Simulation summary

r2SCAN meta-GGA gives Ag$_2$HfSiO$_5$ (space group Pna2$_1$, #33) a heat of formation of -2.30 eV atom⁻¹.

r²SCAN+U gives Lu2NiO5 (space group C2/c) a heat of formation of -2.67 eV atom⁻¹.